Computed values

[HSE06-D3(BJ)//r2SCAN+rVV10] (101)-oriented α-cristobalite SiO₂ with 4.9 single surface silanol groups per square nanometer, etch step (*NH)(*O)2SiF + HF(g) + NH3(g) → (*NH)(*O)SiF2 + *OH + NH3(g) (HF breaking the Si-O back bond, with NH3 as the proton's relay; NH in place of one of the site's O neighbours), in-plane cell area of 1.63 nm² (remark: r2SCAN+rVV10 missed its lab check on barriers; a barrierless path may exist; the saddle may be that of another motion): E(TS) − E(separated reactants) = -0.24 eV, activation energy E_a of the reverse reaction from an intermediate = 0.12 eV